Computed values

According to GGA-PBEsol, the (110) face of tetragonal AgGaS₂ (slab thickness = 8.0 Å) has a nearest-neighbor distance averaged over all atoms of 2.291 Å, a slab thickness between the outermost nuclei of 7.020 Å and a smallest interatomic separation of 2.168 Å. At the GGA-PBEsol level, a (110) slab of TlI (~15 Å thick, outermost Tl replaced by Rb) shows a nearest-neighbor distance averaged over all atoms of 3.577 Å, a separation of the outermost nuclei along the surface normal of 11.96 Å and a minimum distance d_min from a substitution site to any atom in the rest of the slab of 3.584 Å. According to GGA-PBEsol, the (100) face of Ti₂Ni₂In (P4₂/mnm, no. 136) (slab thickness = 10.3 Å) has a nearest-neighbor distance averaged over all atoms of 2.476 Å, a slab thickness between the outermost nuclei of 8.998 Å and a smallest interatomic separation of 2.348 Å. According to PBE+D3(BJ), a 2D sheet of NbWTe₄ (Cm, no. 8) (2-layer) has a nearest-neighbor distance averaged over all atoms of 2.733 Å, a separation of the outermost nuclei along the surface normal of 10.57 Å and an average spacing between adjacent layers of 6.732 Å. According to r²SCAN, the (0001) surface of corundum-type In2O3 (R-3c) (7.3 Å film) has a nearest-neighbor distance averaged over all atoms of 2.063 Å, a slab thickness between the outermost nuclei of 4.927 Å and a smallest interatomic separation of 1.986 Å. At the GGA-PBEsol level, the (11-20) surface of ScGaN2 (P3m1) (8.4 Å film) shows a nearest-neighbor distance averaged over all atoms of 1.944 Å, a slab thickness between the outermost nuclei of 6.927 Å and a smallest interatomic separation of 1.857 Å. At the LDA level, the (0001) face of MoSn₂ (P6₂22, no. 180) (slab thickness = 4.9 Å) shows a nearest-neighbor distance averaged over all atoms of 2.730 Å, a slab thickness between the outermost nuclei of 2.918 Å and a smallest interatomic separation of 2.730 Å. According to GGA-PBE, the (101̄0) face of ScAl₃O₆ (P3̄m1, no. 164) (slab thickness = 10.9 Å) has a nearest-neighbor distance averaged over all atoms of 1.879 Å, a slab thickness between the outermost nuclei of 10.50 Å and a smallest interatomic separation of 1.760 Å.